Computed values

compound	space group	functional	remark	volume [Å³ per atom]
K2Ni3Se4	Fddd	r2SCAN meta-GGA	-	23.3
EuMgBi2	Fmmm	DFT (PBEsol)	-	28.7
Ta8Mo	I4/mmm	r2SCAN meta-GGA	-	17.7
RhAg2Zn5	I4/mmm	PET-MAD-S 1.6 (machine-learned potential)	-	14.5
Pt8Sn	I4/mmm	r2SCAN meta-GGA	-	15.7
WRh2	Fmmm	DFT (PBEsol)	doubtful: it relaxed to a cell whose proportions differ from the given one's by over 8%	14.2
Co5BSi2	I4/mcm	SevenNet-l3i5 (machine-learned potential)	-	10.0
Y3Pt2Cd4	C2/m	PET-OMAD-S (machine-learned potential)	-	22.1
InGa4P3NSb	Cm	DFT (PBEsol)	-	20.4
ZrMo2SiC4	P3m1	PET-OMat-S (machine-learned potential)	-	13.0
TaRuRhGa	I-4m2	r2SCAN meta-GGA	-	14.7
Sr2NiAgAl4	Pm	r2SCAN meta-GGA	-	22.3
In2TeS	Pmn21	DFT (PBEsol)	-	27.4
Ni2AuAl5	P2	DFT (PBEsol)	-	13.9
RhSnPb	Ima2	HSE06 hybrid DFT	-	20.6
W5Mo4	C2/m	EAM (force field)	-	15.9
TiNb2Ga4	I4/mmm	MACE-MPA-0 (machine-learned potential)	-	16.5
Pd3PtAu2Zn2	I4mm	r2SCAN meta-GGA	-	15.1
BaPtTeO6	P312	r2SCAN meta-GGA	-	15.5
VCrCl4I2	C2/m	DFT-LDA	not the ground state	24.8
Co4SiGe3	Cm	BEEF-vdW	-	13.0
MgZnGeSiAs4	I-4	WC	-	23.5
Ga2TeS	P-3m1	rev-vdW-DF2	-	26.1
PdNiSb4	P21/c	MACE-MPA-0 (machine-learned potential)	-	22.1